## tetragonal NiAgP (I4/mmm)
HSE06 results
remark: doubtful: it includes the strain energy of another functional's geometry
ΔEf: -0.16 eV per atom

## tetragonal ordered MnFe2Al1.5In1.5 (I4/mmm)
r2SCAN results
remark: doubtful: it relaxed to a cell whose proportions differ from the given one's by over 8%
magnetic moment: 1.39 Bohr magnetons per atom

## monoclinic ordered LiAlSe0.5S1.5 (C2)
r2SCAN results
orientationally averaged electronic relative permittivity εr,∞: 4.150
isotropically averaged refractive index n(λ → ∞): 2.037

## orthorhombic FeScO3 (Amm2)
CHGNet 0.3.0 (machine-learned potential) results
remark: not the ground state
volume: 13.4 A^3/atom

## tetragonal Ti2Ca3O7 (I4/mmm)
HSE06 results
mass density: 3.796 g/cc
nearest-neighbor distance averaged over all atoms: 2.044 Å
cell parameter a: 3.838 Å
c-axis lattice parameter: 19.48 Å
mean distance between the Ca site and its first-shell neighbors: 2.645 Å
measured: Ti2Ca3O7 (Cmc21): density = 3.75 g/cm³ (annealed at 1200 C)

## Ga2AlAs3 (P3m1), +2.4% biaxial strain in the (0001) plane
HSE06 results
lowest q = 0 optical phonon frequency ν_opt (minus sign if imaginary): 41.02 cm⁻¹

## orthorhombic PtAl (Pmma)
WC results
remark: doubtful: it includes the strain energy of another functional's geometry
ΔEf: -0.95 eV per atom
measured: PtAl (P213): formation enthalpy = -47.95 kcal/mol (298 K)

## In4Ga2P3As3 (P3m1), at 3 GPa
HSE06 results
computed bandgap: 0.97 eV